Computed values

DFT-r2SCAN run on one N atom replacing one O atom in amorphous In-Ga-Zn oxide (In:Ga:Zn atomic ratio 5:1:6), at an O site originally bonded to In at 2.14 Å, In at 2.20 Å, In at 2.21 Å, Fermi level at the conduction band minimum, against ½N2 and ½O2 (remark: a learned potential made the glass; not checked against measurements, and a related check on crystals missed; one site in one model) finished: formation energy in charge state +1 = 4.69 eV, formation energy in charge state -1 = 4.56 eV
r2SCAN ΔSCF on r2SCAN+rVV10 geometries run on bare NiSi(010), in the setting Pnma, whose b is the shortest axis, O atom (bonded to 2 Si of the surface) of reacted NO (split into N (on Ni and Si) and O (on Si)), coverage 0.89 per nm² (remark: not checked against measurements; the thin slab distorts; the surface is metastable, as it has a lower form; other products may be lower) finished: O 1s CLS relative to O coordinated to 2 H in an isolated H2O molecule, with the pre-adsorption surface work function added = -4.76 eV, initial-state O 1s binding energy shift (vs. O bound to 2 H in gaseous H2O, work function of the adsorbate-free surface added) = 0.45 eV, screening contribution to the O 1s binding energy shift with respect to O bound to 2 H in gaseous H2O, with the work function of the adsorbate-free surface added = -5.21 eV